transition-state theory on rev-vdW-DF2//r2SCAN+rVV10 run on amorphous SiO2 with 4.1 OH per 100 Å² of surface, reaction [C4H12NSi]* + Mo(C6H6)2 → [C4H12NSi]Mo(C6H6)* + C6H6 at a full inhibitor layer of bis(dimethylamino)dimethylsilane (bound by SiMe2(NMe2)2 + H* → SiC4H12N* + C2H7N; 2.1 per nm²), less one molecule per cell,, 1.45 nm² cell, gas at 10 Pa (remark: not checked against measurements; a structure isn't fully relaxed; from a constrained structure, not a true saddle; one patch of a glass that a learned potential made; the reference layer relaxed to a lower form; the slab has a lower form; with estimated vibrations) finished: log10 of the net rate per site in s⁻¹, ignoring competing reactions (150 °C) = -24.4, log10 of the net rate per site in s⁻¹, ignoring competing reactions (250 °C) = -19.9, log10 of the net rate per site in s⁻¹, ignoring competing reactions (350 °C) = -16.7
transition-state theory on optB88-vdW//r2SCAN+rVV10 run on clean TiN(100), reaction MoO2Cl2 → MoO2Cl* + Cl* at a full inhibitor layer of hexafluoroacetylacetone (enol) (bound by Hhfac → C5HO2F6* + ½ H2; 2.8 per nm²), 1.78 nm² cell, gas at 10 Pa (remark: not checked against measurements; an unconfirmed saddle; its electronic state is in doubt; the product can fall back, so it assumes a further step that takes 1 s; with estimated vibrations) finished: log10 of the net rate per site in s⁻¹, ignoring competing reactions (250 °C) = -18.2, log10 of the net rate per site in s⁻¹, ignoring competing reactions (400 °C) = -17.3, log10 of the net rate per site in s⁻¹, ignoring competing reactions (550 °C) = -16.7